DFT results

According to r²SCAN, CaCu₃Rh₂Ge₂O₁₂ (space group Pn3̄, #201) has an average volume per atom of 9.7 Å³/atom.